Simulation summary

RhIr2La4 (C2/m, No. 12), (110)-oriented surface, thickness t = 12.2 Å / r2SCAN+D3(BJ) / surface energy 1.23 J m-2
GaAlAsSb (Pmm2), neutral Sb vacancy (next to 2 Al and 4 Ga), 24-atom cell / mBEEF / DOS near EF (about ±0.4 eV) 0.386 states/eV per atom
MoVAs4 (Cm, No. 8), (010)-oriented surface, thickness t = 8.2 Å / r2SCAN+SOC / DOS near EF (about ±0.2 eV) 0.349 states/eV per atom
ZnTe (P42/mnm, No. 136), (100)-oriented surface, thickness t = 18.5 Å / r2SCAN+SOC / VBM depth below vacuum 5.32 eV; vs expt.: ZnTe (phase not stated): ionisation energy = 5.76 eV (photothreshold)
Ni2La3N3P2 (I4/mmm, No. 139) / r2SCAN+rVV10 / DOS near EF (about ±0.4 eV) 0.288 states/eV per atom
Bi2Au3KRb2 (R-3m, No. 166), Te_Bi, 1 in every 8 substituted / DD-PBE0 (remark: doubtful: the k-mesh, or the interpolation on it, may be too coarse) / theoretical widest band gap in the vicinity of the Fermi level 0.347 eV / net spin magnetisation per cell 1 μ_B / maximum site-projected spin moment 0.122 μ_B
NbTa2O6 (P42/mnm, No. 136), (101)-oriented surface, thickness t = 8.6 Å / DFT-PBEsol / theoretical direct gap Eg,dir 0.239 eV
YCuSi (P63/mmc), (11-20) surface, 4.1 Å film / hybrid DFT (HSE06) / theoretical energy band gap 0.49 eV